the reaction cyclo[CH(SiCl)CHCHCHCH]* → (Cp)* + SiCl* on Si-terminated NbSi2(10-12) by harmonic transition-state theory on rev-vdW-DF2 (remark: this method missed its lab check on barriers; the barrier may be too low, as DFT didn't follow the whole path) → log10 of the forward rate constant in s⁻¹ (200 °C) 8.3, log10 of the forward rate constant in s⁻¹ (300 °C) 9.3, log10 of the forward rate constant in s⁻¹ (400 °C) 10.0, log10 of the backward rate constant in s⁻¹ (300 °C, per site at unit coverages) 5.7
H loss from cyclo[CH2CH2CH2CH2CH2CH2]* to the surface, giving cyclo[CH2CH2CH2CH2CH2CH]* + H*, on Mo(111) by harmonic transition-state theory on RPBE//rev-vdW-DF2 (remark: the reactant is unbound in this method, so this means little) → log10 of the forward rate constant in s⁻¹ (200 °C) 5.8, log10 of the forward rate constant in s⁻¹ (300 °C) 7.0, log10 of the forward rate constant in s⁻¹ (400 °C) 7.8
Al(CH3)2Cl + RuCl4 → Al(CH3)2Cl2 + RuCl3 reaction with all species adsorbed on Al-terminated RuAl(100) by harmonic transition-state theory on rev-vdW-DF2 (remark: this method missed its lab check on barriers; close to its periodic image, so may depend on the cell's size; further bonds break past the saddle) → log10 of the forward rate constant in s⁻¹ (200 °C, per site at unit coverages) 3.9, log10 of the forward rate constant in s⁻¹ (300 °C, per site at unit coverages) 5.4, log10 of the forward rate constant in s⁻¹ (400 °C, per site at unit coverages) 6.3
*CH3CH → *CH3 + *CH on the Si-terminated (111) facet of CoSi2 by harmonic transition-state theory on rev-vdW-DF2 (remark: this method missed its lab check on barriers) → log10 of the forward rate constant in s⁻¹ (200 °C) -8.1, log10 of the forward rate constant in s⁻¹ (300 °C) -4.3, log10 of the forward rate constant in s⁻¹ (400 °C) -1.7, log10 of the backward rate constant in s⁻¹ (300 °C, per site at unit coverages) 0.6
hydrogen atom transfer from adsorbed SiHN(C(CH3)(NCH(CH3)2))(CH(CH3)2) to the Cu(111) surface leaving adsorbed SiN(C(CH3)(NCH(CH3)2))(CH(CH3)2) by harmonic transition-state theory on RPBE//rev-vdW-DF2 → log10 of the forward rate constant in s⁻¹ (200 °C) 10.5, log10 of the forward rate constant in s⁻¹ (300 °C) 11.0, log10 of the forward rate constant in s⁻¹ (400 °C) 11.4, log10 of the backward rate constant in s⁻¹ (300 °C, per site at unit coverages) 9.3
reaction Al(CH3)3* → Al(CH3)2* + CH3* on Al-terminated θ-CuAl2(001) precovered with 1.6 dmap per nm², 1.83 nm² cell, dmap: 1-dimethylamino-2-propoxide by harmonic transition-state theory on rev-vdW-DF2 (remark: this method missed its lab check on clean surfaces' barriers; the layer rearranges into a higher form than its reference, and a lower one may exist; may be too fast, as any rise to the separated fragments isn't counted) → log10 of the forward rate constant in s⁻¹ (200 °C) 10.0, log10 of the forward rate constant in s⁻¹ (300 °C) 10.4, log10 of the forward rate constant in s⁻¹ (400 °C) 10.8, log10 of the reaction probability per collision from the gas (300 °C, if the layer doesn't block it) -0.4
the reaction Mo(N(CH3)2)4* → Mo(N(CH3)2)3* + N(CH3)2* on Si-terminated Mo3Si(110) by harmonic transition-state theory on optB88-vdW//rev-vdW-DF2 (remark: the same calculation in rev-vdW-DF2 missed its lab check on barriers; an adsorbed state has a lower form, perhaps behind a barrier; no saddle was found on the path) → log10 of the forward rate constant in s⁻¹ (200 °C) 10.7, log10 of the forward rate constant in s⁻¹ (300 °C) 11.2, log10 of the forward rate constant in s⁻¹ (400 °C) 11.6
surface reaction Al(C2H5)2(ads) + NiCl2(ads) → Al(C2H5)2Cl(ads) + NiCl(ads) on Al/Ni-terminated NiAl(110) by harmonic transition-state theory on rev-vdW-DF2 (remark: this method missed its lab check on barriers; the saddle is only one stage's, and another may be higher; DFT didn't follow the whole path) → log10 of the forward rate constant in s⁻¹ (200 °C, per site at unit coverages) 9.1, log10 of the forward rate constant in s⁻¹ (300 °C, per site at unit coverages) 9.5, log10 of the forward rate constant in s⁻¹ (400 °C, per site at unit coverages) 9.9, log10 of the backward rate constant in s⁻¹ (300 °C, per site at unit coverages) 9.9